{"formula": "Hf-Cr-Sn compound Hf6CrSn2", "sg": "P-62m, #189", "case": "+3.6% biaxial strain in the (10-10) plane, other dimensions held", "xc": "r²SCAN", "N(E) within ~0.2 eV of EF [states/eV per atom]": 0.755, "E_strained − E_unstrained [meV per atom]": 34.99, "mean biaxial stress (tension positive) [GPa]": 7.409}
{"formula": "GeO4Sn", "sg": "I-4m2, #119", "xc": "GW (G₀W₀@PBE)", "theoretical bandgap energy [eV]": 3.35}
{"formula": "Eu-Mg compound EuMg5", "sg": "C2/m, #12", "xc": "GGA-PBEsol", "remark": "doubtful", "N(E) within ~0.2 eV of EF [states/eV per atom]": 0.727}
{"formula": "W-Nb-Mo compound WNb2Mo4", "sg": "R3m, #160", "xc": "SOGGA", "remark": "doubtful: it includes the strain energy of another functional's geometry", "heat of formation [eV atom⁻¹]": 0.36}
{"formula": "Lu-Cu-Al compound Lu5Cu4Al", "sg": "P4/mmm, #123", "xc": "HSE", "heat of formation [eV atom⁻¹]": -0.31}
{"formula": "Sc-W-Mn compound Sc4WMn5", "sg": "P4/mmm, #123", "xc": "PET-OMat-S (machine-learned potential)", "isotropic shear modulus μ (Hill approximation) [GPa]": 50.23, "polycrystalline Young's modulus (Hill) [GPa]": 123.3, "second-order elastic constant C11 [GPa]": 209.5, "second-order elastic constant C12 [GPa]": 72.10, "second-order elastic constant C13 [GPa]": 51.85, "second-order elastic constant C33 [GPa]": 59.44}
{"formula": "lanthanum gold oxide LaAu3O4", "sg": "Pm-3n, #223", "xc": "HSEsol", "theoretical bandgap energy [eV]": 0.00}
{"formula": "Ti-Co-Cu-Al compound Ti4CoCu8Al3", "sg": "P4/mmm, #123", "case": "+1.6% biaxial strain in the (001) plane", "xc": "EAM (force field)", "remark": "doubtful: it relaxed to a cell whose proportions differ from the given one's by over 8%", "E_strained − E_unstrained [meV per atom]": 0.706, "mean biaxial stress (tension positive) [GPa]": 0.531}
{"formula": "Ag-In compound Ag7In", "sg": "Fmmm, #69", "xc": "r²SCAN", "lattice constant a [Å]": 5.884, "lattice constant b [Å]": 8.255, "length of lattice vector c [Å]": 11.72, "ρ [g/cm3]": 10.15, "average nearest-neighbor distance ⟨dNN⟩ [Å]": 2.907}
{"formula": "UAs2O6", "sg": "P-3m1", "xc": "HSE", "theoretical bandgap energy [eV]": 2.73}
{"formula": "Sb4S3Te3", "sg": "Cm", "xc": "DFT-LDA", "direction-averaged hole mass mh (harmonic mean) [m_e]": 0.198}
{"formula": "lead bismuth zirconium oxide PbBi2ZrO6", "sg": "R3, #146", "xc": "MACE-MPA-0+D3(BJ) (machine-learned potential)", "remark": "without LO-TO splitting", "ω_max(Γ) [cm^-1]": 558}
{"formula": "C5H5FIN", "sg": "P21/m, #11", "xc": "rVV10", "V/N [A^3/atom]": 13.4}
{"formula": "Mn4CoNi7Al4", "sg": "P-43m", "xc": "SevenNet-0 (machine-learned potential)", "V/N [A^3/atom]": 12.0}
{"formula": "V2CrS4Se2", "sg": "P3m1", "xc": "r2SCAN+rVV10", "net spin moment [μB/atom]": 0.43}
{"formula": "magnesium mercury tungsten nitride MgHg2WN4", "sg": "I-42m, #121", "xc": "mBJ", "direction-averaged hole mass mh (harmonic mean) [m_e]": 3.193}
{"formula": "copper titanium fluoride CuTiF6", "sg": "P-31c, #163", "xc": "PBEsol+DMFT", "maximum long-time d-shell magnetic moment in the paramagnetic phase [μ_B]": 0.956, "largest instantaneous d-electron local moment [μ_B]": 0.983}
{"formula": "CdHgZn3Se5", "sg": "Imm2", "case": "+3% biaxial strain in the (001) plane", "xc": "Stillinger-Weber (force field)", "E_strained − E_unstrained [meV per atom]": 12.98, "mean biaxial stress (tension positive) [GPa]": 2.725}
{"formula": "nickel platinum silicide Ni3Pt5Si4", "sg": "C2, #5", "xc": "PET-OMat-S (machine-learned potential)", "remark": "without LO-TO splitting", "ω_max(Γ) [cm^-1]": 423}
{"formula": "MoSSe3W", "sg": "Pm, #6", "case": "+1.6% uniaxial strain along [010], other dimensions held", "xc": "MACE-MPA-0+D3(BJ) (machine-learned potential)", "E_strained − E_unstrained [meV per atom]": 3.233, "stress along the uniaxial loading direction (positive for tension) [GPa]": 3.175}
{"formula": "NbV2C", "sg": "Cmcm", "xc": "WC", "theoretical bandgap energy [eV]": 0.00}
{"formula": "CuGe2InO6", "sg": "R3, #146", "xc": "r²SCAN", "ρ [g/cm3]": 6.466, "average nearest-neighbor distance ⟨dNN⟩ [Å]": 1.919, "lattice constant a [Å]": 5.046, "length of lattice vector c [Å]": 14.66, "average Ge-site bond length (6 nearest neighbors) [Å]": 1.912}
{"formula": "LaB4C4", "sg": "P-6m2", "case": "+2.4% biaxial strain in the (0001) plane, other dimensions held", "xc": "GGA-PBEsol", "N(E) within ~0.2 eV of EF [states/eV per atom]": 0.444, "E_strained − E_unstrained [meV per atom]": 23.56, "mean biaxial stress (tension positive) [GPa]": 11.82}
{"formula": "hafnium titanium bismuth phosphide HfTi3Bi2P2", "sg": "P3m1, #156", "xc": "r²SCAN", "N(E) within ~0.2 eV of EF [states/eV per atom]": 0.343}